{"compound": "HgGaBS4", "space_group": "I-4", "system": "(100) surface", "method": "HSE06, as a correction to r2SCAN+rVV10", "HSE06 E_vac − E_VBM at the most stable surface [eV]": 7.22, "HSE06 electron affinity [eV]": 4.59}
{"compound": "SrMgSbI", "space_group": "P3m1", "system": "(01-12) surface", "method": "DFT-r2SCAN", "E_surf [J m⁻²]": 0.32}
{"compound": "PbSr3S4", "space_group": "R-3m, #166", "method": "DFT-r2SCAN", "net magnetic moment μ [μB/atom]": 0.00}
{"compound": "AgSb4Te4F30", "space_group": "I-4, #82", "method": "r2SCAN+rVV10", "remark": "the magnetic order is undecided", "maximum local magnetic moment [μB]": 0.55, "net magnetization [T]": 0.02, "energy of the lowest non-ferromagnetic order relative to the ferromagnetic state [meV per magnetic atom]": 0.0}
{"compound": "sodium thioantimonate (Na3SbS4)", "space_group": "C2, #5", "method": "DFT (LDA)", "formation enthalpy [eV atom⁻¹]": -0.75}
{"compound": "Cu3PSe3S", "space_group": "Cm, #8", "method": "HSEsol", "net magnetic moment μ [μB/atom]": 0.00}
{"compound": "MgHfN2", "space_group": "I41/amd", "method": "a fit to the RPA's screening (on r2SCAN's bands)", "inverse screening length [Å⁻¹]": 1.45}
{"compound": "BaHgS2", "space_group": "Pa-3", "system": "(410) surface", "method": "r2SCAN+rVV10", "E_surf [J m⁻²]": 0.56}